Zn2Ni12CuAg (space group Cmmm, no. 65), -0.75% (001) biaxial strain; DFT-PBEsol; total magnetic moment per atom: 0.30 μ_B/atom
Na2Ta2Se3S (space group P3m1), +1% biaxial strain in the (0001) plane; MGGAC; hole effective mass (harmonic mean over directions): 0.618 m_0
sodium tin bromide (space group P1, no. 1); rev-vdW-DF2; atomic volume: 31.7 Å³ per atom
PtCo3Ga4 (space group R3); SevenNet-l3i5 (machine-learned potential); c44: 52.95 GPa; Poisson's ratio ν_H in the Hill approximation: 0.350; longitudinal acoustic velocity (polycrystalline average): 4.655 km s⁻¹; transverse wave speed c_T in a polycrystalline solid: 2.237 km s⁻¹; Debye temperature Θ_D from the average sound velocity: 316.6 K